MoSe2, free-standing 2D crystal, -1.5% equibiaxial in-plane strain; DFT-PBEsol; conduction band minimum below the vacuum level 3.78 eV
Bi2FeSe4, free-standing 2D crystal; DFT (LDA); magnetization M 0.56 Bohr magnetons per atom
C6GeSi3 [Cm, monoclinic], +1.2% (010) biaxial strain; DFT-r2SCAN; density of states within about 0.2 eV of the Fermi energy 0.121 states/eV per atom; ΔE vs. the undeformed cell 2.604 meV/atom; average in-plane stress (σxx + σyy)/2 (tensile > 0) 3.618 GPa
S4VZr [P-3m1, trigonal], +1% (0001) biaxial strain; DFT-HSE06; largest single-site spin moment (m_max) 1.101 Bohr magnetons